First-principles data

Task: estimate the hybrid DFT (HSE06) result for trigonal Be₃CdSe₆Zn₂ [No. 156].
Answer: calculated band gap 2.35 eV

Q: What does HSEsol give for C54 Si₂Ti [No. 70]?
A: The calculated band gap is 0.00 eV.
Experimentally, it has a band gap of 0 eV (face-centred orthorhombic, a metal, no gap).

Task: estimate the vdW-DF2 result for cubic GaIrRhZn [No. 216].
Answer: calculated band gap 0.00 eV

Q: What does LC-ωPBE give for tetragonal BiCu₂LaO₂S₂ [No. 99]?
A: The calculated band gap is 6.10 eV.

Q: What does r2SCAN+SOC give for stannite Cu₂GeHgS₄ (+1.12% shear strain between [001] and [110])?
A: The calculated band gap is 0.30 eV.
As measured, unstrained Cu2GeHgS4 (high-temperature orthorhombic, Pmn21) has a band gap of 1.6 eV.

Task: estimate the HSE12s result for trigonal B₄P₃Sb [No. 156].
Answer: calculated band gap 0.53 eV

Task: estimate the LMBJ result for BeGePAs [I212121].
Answer: calculated band gap 1.34 eV

Task: estimate the PBEsol+DMFT result for tetragonal Ga₃Ru₄Zr [No. 123].
Answer: calculated band gap 0.00 eV